Simulation summary

1. monoclinic ZrO$_2$(001) hydroxylated to 7.5 bridged OH groups/nm², surface O atom (bonded to H and 2 Zr, and to Zr of the adsorbate; level with the adsorbate-free surface's top heavy atom) beside the adsorbed product of the step O-H* + Zr(NMe2)4 → O-Zr(NMe2)3* + HNMe2, 0.93 nm⁻² coverage: r2SCAN ΔSCF on r2SCAN+rVV10 geometries (remark: its lab check passed, but had no case like this; the product may have lower forms) O 1s core-level binding energy (CLBE, from the surface's pre-adsorption vacuum level, aligned to one measured peak) 536.86 eV, O 1s core-level shift with respect to the substrate line 1.84 eV, initial-state part of BE(O 1s) − BE(substrate O 1s) 0.83 eV, core-hole screening contribution to the O 1s BE shift relative to the substrate signal 1.01 eV
2. surface-fluorinated (-111)-oriented monoclinic HfO$_2$ (fluorine areal density 18.3 nm⁻²), O atom (bonded to 2 H, and to Hf of the surface; donating an H bond to F) of intact adsorbed H2O, 0.76 nm⁻² coverage: HSE06 ΔSCF on r2SCAN+rVV10 geometries (remark: its lab check passed, but had no case like this; the surface is metastable, as it has a lower form; a bond of the surface opens) O 1s core-level binding energy (CLBE, from the surface's pre-adsorption vacuum level, aligned to one measured peak) 540.93 eV, O 1s core-level shift with respect to the substrate line 2.99 eV
3. hydroxylated α-cristobalite SiO$_2$(101) (single silanols, 4.9 OH/nm²), surface O atom (bonded to Si, and to Zr of the adsorbate; 0.2 Å above the adsorbate-free surface's top heavy atom) beside the adsorbed product of the step O-Zr(MeCp)2(OMe)* + O3 → O-Zr(MeCp)(OMe)(MeCpO3)* (earlier: Zr(MeCp)2Me(OMe) binds at O-H and loses Me as CH4), 0.61 nm⁻² coverage: HSE06 ΔSCF on r2SCAN+rVV10 geometries (remark: its lab check passed, but had no case like this; the product may have lower forms) O 1s core-level binding energy (CLBE, from the surface's pre-adsorption vacuum level, aligned to one measured peak) 536.98 eV, O 1s core-level shift with respect to the substrate line -0.97 eV
4. hydroxylated hexagonal La$_2$O$_3$(0001) (10.0 OH/nm²), surface O atom (bonded to 2 H and 2 La; donating an H bond to O; 0.2 Å below the adsorbate-free surface's top heavy atom) beside reacted Cl2 (split into 2 × Cl (on La)), 0.83 nm⁻² coverage: r2SCAN ΔSCF on r2SCAN+rVV10 geometries (remark: its lab check passed, but had no case like this; one of several forms of this termination; the surface is metastable, as it has a lower form; other products may be lower; a little less sure, as it converged slowly) O 1s core-level binding energy (CLBE, from the surface's pre-adsorption vacuum level, aligned to one measured peak) 536.96 eV
5. hydroxylated β-Ga2O3(010), with 5.8 terminal OH and 5.8 bridging OH per nm², surface O atom (bonded to H and Ga, and to Ga of the adsorbate; donating an H bond to O; 0.5 Å below the adsorbate-free surface's top heavy atom; one of 2 alike) beside the adsorbed product of the step O-H* + O-GaMe2* → (O)2GaMe* + CH4 (earlier: GaMe3 binds at O-H and loses Me as CH4), coverage 0.73 per nm²: r2SCAN ΔSCF on r2SCAN+rVV10 geometries (remark: its lab check passed, but had no case like this; the product may have lower forms) O 1s core-level binding energy (CLBE, from the surface's pre-adsorption vacuum level, aligned to one measured peak) 536.41 eV, O 1s core-level shift with respect to the substrate line 0.67 eV, initial-state part of BE(O 1s) − BE(substrate O 1s) -0.13 eV, core-hole screening contribution to the O 1s BE shift relative to the substrate signal 0.80 eV
6. clean a-Al$_2$O$_3$ slab, surface O atom (bonded to 2 Al, and to Si of the adsorbate; 0.2 Å above the adsorbate-free surface's top heavy atom) beside reacted SiMe3(NMe2) (split into C4H12NSi (on Al and O) and CH3 (on Al)), 0.90 nm⁻² coverage: HSE06 ΔSCF on r2SCAN+rVV10 geometries (remark: its lab check passed, but had no case like this; one small patch, and a learned potential made the glass; other products may be lower) O 1s core-level binding energy (CLBE, from the surface's pre-adsorption vacuum level, aligned to one measured peak) 537.54 eV, O 1s core-level shift with respect to the substrate line 0.72 eV
7. bare TiN (100) substrate, O atom (in C6H5CoO; bonded to C, and to Ti of the surface) of the adsorbed product of the step CoCp(CO)2 → Co(C5H5)(CO)* + CO*, 0.86 nm⁻² coverage: RPBE ΔSCF on r2SCAN+rVV10 geometries (remark: its lab check passed, but had no case like this; the product may have lower forms) O 1s core-level binding energy (CLBE, Fermi-level reference, aligned to one measured peak) 532.12 eV
8. bare Mo(110), O atom (bonded to C, and to 2 Mo of the surface) of intact adsorbed HCHO, coverage 0.89 per nm²: RPBE ΔSCF on r2SCAN+rVV10 geometries O 1s core-level binding energy (CLBE, Fermi-level reference, aligned to one measured peak) 531.26 eV
9. fluorinated wurtzite ZnO(10-10) with 11.9 F per nm², surface O atom (bonded to 2 Zn, and to Al of the adsorbate; 1.5 Å below the adsorbate-free surface's top heavy atom) beside reacted AlMe2Cl (split into C2H6Al (on F, O and Zn) and Cl (on Zn)), 0.75 nm⁻² coverage: PBEsol ΔSCF on r2SCAN+rVV10 geometries (remark: its lab check passed, but had no case like this; the surface is metastable, as it has a lower form; other products may be lower) O 1s core-level binding energy (CLBE, from the surface's pre-adsorption vacuum level, aligned to one measured peak) 537.33 eV, O 1s core-level shift with respect to the substrate line 0.13 eV
10. anatase TiO$_2$(001) hydroxylated to 4.7 terminal OH groups/nm², surface O atom (bonded to H and Ti, and to Zr of the adsorbate; 0.4 Å above the adsorbate-free surface's top heavy atom) beside intact adsorbed ZrCl4, 0.78 nm⁻² coverage: PBEsol ΔSCF on r2SCAN+rVV10 geometries (remark: its lab check passed, but had no case like this; the real surface's full reconstruction is left out) O 1s core-level binding energy (CLBE, from the surface's pre-adsorption vacuum level, aligned to one measured peak) 537.26 eV, O 1s core-level shift with respect to the substrate line 1.58 eV
11. hydroxyl-terminated bixbyite Y$_2$O$_3$(111) with 3.1 bridging OH groups per square nanometer, O atom (in C5HF6O2; bonded to C, and to Y of the surface; one of 2 alike) of reacted hexafluoroacetylacetone (enol) (split into C5HF6O2 (on Y) and H (on O)), 0.52 nm⁻² coverage: HSE06 ΔSCF on r2SCAN+rVV10 geometries (remark: its lab check passed, but had no case like this; other products may be lower; less sure, as electrons probably drifted into a level that the hole pulls down) O 1s core-level binding energy (CLBE, from the surface's pre-adsorption vacuum level, aligned to one measured peak) 536.20 eV, O 1s core-level shift with respect to the substrate line 3.39 eV
12. amorphous Si$_3$N$_4$ with areal densities of 4.3 × 10¹⁴ NH$_2$/cm² and 4.3 × 10¹⁴ NH/cm², O atom (in C11H20O2; bonded to C, and to Si of the surface; accepting an H bond from O) of reacted 2,2,6,6-tetramethyl-3,5-heptanedione (enol) (inserted into a surface Si-N bond), 0.43 nm⁻² coverage: HSE06 ΔSCF on r2SCAN+rVV10 geometries (remark: its lab check passed, but had no case like this; one small patch, and a learned potential made the glass; the surface is metastable, as it has a lower form; other products may be lower) O 1s core-level binding energy (CLBE, from the surface's pre-adsorption vacuum level, aligned to one measured peak) 535.62 eV